rutile-type IrO2, nitrogen atom occupying an oxygen lattice site, on 1 of 16 sublattice sites by PBE -> lattice constant a 4.543 Å, lattice constant c 3.186 Å, mean distance from the doped site to its 3 nearest neighbours 1.937 Å, change in volume per atom -0.006 %
HfPtSe4 (space group P-3m1, trigonal), neutral hafnium-on-platinum antisite defect, 24 atoms per supercell by rev-vdW-DF2 -> mean outward shift of the defect site's first shell of neighbours 0.148 Å, largest shift of a host atom 0.280 Å
LiGaS2 (space group P3m1, trigonal), (11-20) slab, 15.2 Å slab by PBEsol -> surface energy 0.25 J/m2
WSiC2 (space group R3m, rhombohedral), (11-20) slab, 7.7 Å slab by rev-vdW-DF2 -> work function 4.75 eV
ordered Si0.75Ge0.25 (space group Imm2, orthorhombic), neutral germanium self-interstitial, 32-atom cell, Si-rich growth conditions by AM05 (remark: doubtful: it includes the strain energy of another functional's geometry) -> formation energy 2.30 eV
TaB (space group Fm-3m, cubic), (0 0 1) slab, 4.6 Å slab by PBEsol -> density of states within about 0.2 eV of the Fermi level 0.273 states/eV per atom
monoclinic ZnWO4, copper atom occupying a zinc lattice site, on 1 of 4 sublattice sites by MS2 -> net spin moment of the cell 1 μB, largest spin moment on one atom 0.723 μB
alumotantite (AlTaO4), (0 1 0) slab, 11.3 Å slab by PBEsol -> electron affinity 3.71 eV